Al [Fm-3m], randomly distributed Cu_Al substitutional defects, c = 5.8/100 per lattice site by DFT-PBEsol -> typical distance from Cu to the nearest Cu 3.64 Å, typical distance from Cu to the nearest Al 2.73 Å, typical distance from Al to the nearest Al 2.78 Å